monoclinic C2H8FN4O4P (space group Cc) by rVV10 -> lowest zone-center optical phonon frequency (negative if imaginary) 29.03 cm^-1
trigonal Cr4VSe8 (space group P-3m1) by SevenNet-l3i5 (machine-learned potential) -> lowest zone-center optical phonon frequency (negative if imaginary) -89.05 cm^-1
tetragonal ordered Hf0.75Zr0.25O2 (space group I-42m), under biaxial strain of +2% in the (001) plane, other dimensions fixed by DFT-PBEsol -> lowest zone-center optical phonon frequency (negative if imaginary) -39.82 cm^-1, relative permittivity εr (electronic contribution, averaged over directions) 5.290, orientationally averaged refractive index in the long-wavelength limit 2.300, birefringence n∥ − n⊥ relative to the optic axis -0.162
Hf2CuAs4 (space group P-4m2) by PET-MAD-S 1.6 (machine-learned potential) -> lowest zone-center optical phonon frequency (negative if imaginary) 55.38 cm^-1
hexagonal Sc3SnN2 (space group P63/mmc) by SevenNet-l3i5 (machine-learned potential) -> lowest zone-center optical phonon frequency (negative if imaginary) 49.42 cm^-1
hexagonal krypton (space group P63/mmc), +1% strain applied along the [1-100] axis by HSE06+D3 -> lowest zone-center optical phonon frequency (negative if imaginary) 17.19 cm^-1
monoclinic C8H4N2Se2 (space group P21/c), at p = 0.5 GPa by HSE06+D3 -> lowest zone-center optical phonon frequency (negative if imaginary) 32.60 cm^-1
hexagonal chromium diarsenide (space group P-6m2) by vdW-DF3-opt1 -> lowest zone-center optical phonon frequency (negative if imaginary) 164.6 cm^-1
tetragonal RbLiMgSe2 (space group I-4m2) by SevenNet-0 (machine-learned potential) -> lowest zone-center optical phonon frequency (negative if imaginary) 39.65 cm^-1
tetragonal Ta6PdAu (space group P4/mmm) by PET-OMAD-S (machine-learned potential) -> lowest zone-center optical phonon frequency (negative if imaginary) 29.00 cm^-1
In7As4Sb3 (space group R3) by DFT-PBEsol -> lowest zone-center optical phonon frequency (negative if imaginary) 45.32 cm^-1
tetragonal Sc2PdCu2 (space group I4/mmm) by PET-MAD-S 1.6 (machine-learned potential) -> lowest zone-center optical phonon frequency (negative if imaginary) 113.9 cm^-1